Computed values

formula  space group  case  method  E_vac − EF [eV]
MgRuNiGa  F-43m  (110) surface, 4.2 Å film  HSE06 hybrid DFT  3.79
Cu8Si  I4/mmm  (100) surface, 15.0 Å film  DFT-LDA  4.53
(112̄0) Zr₂Ni₃Sn₂ surface  R3m  d_slab = 4.3 Å  HISS  4.04
(001) ZrTaSi surface  I4/mmm  d_slab = 14.6 Å  r2SCAN+SOC  3.07